First-principles data

formula; space group; case; experiment; theory; surface energy [J/m2]
CaF2; Pnma; (011) surface, ending in F over F and Ca; CaF2 (Fm-3m): surface energy 0.45 J/m² (experimental); r²SCAN; 0.66